Simulation summary

DFT-PBEsol predicts that Ta2AgO6 (P-1) (lattice parameters set to V2AgO6 values) (remark: doubtful: a missing or small moment may come from starting with too little spin, or none) has a density of electronic states g(E) within roughly 0.2 eV on either side of the Fermi level of 0.468 states/eV per atom.